CoPt5Bi [P4/mmm, no. 123]
functional: HSE06
theoretical band gap: 0.00 eV

Nb3TeI4Cl3 [P3m1, no. 156]
functional: r2SCAN+rVV10
gap slope with pressure: 0.4 meV/GPa
theoretical gap slope with log volume: -0.01 eV
theoretical least direct gap slope with log volume: 0.00 eV
hydrostatic bulk modulus: 20.5 GPa